Simulation summary

Q: What does DFT (r2SCAN) give for GaNi3 in #139 (+1.5% axial strain in the [110] direction)?
A: The mean Fermi speed is 1.818 10⁵ m/s, the E_strained − E_unstrained is 0.781 meV atom⁻¹ and the stress along the uniaxial loading direction (positive for tension) is 1.872 GPa.

Q: What does PET-MAD-S 1.6+D3(BJ) (machine-learned potential) give for AlIn3P2Sb2 in #8?
A: The softest optical mode frequency at q = 0 (negative if unstable) is 37.96 cm^-1.